Simulation summary

[r²SCAN] Sc6SiTe5 [C2/m]: distance between the nearest scandium and silicon atoms = 2.62 Å, distance between the nearest scandium and tellurium atoms = 2.92 Å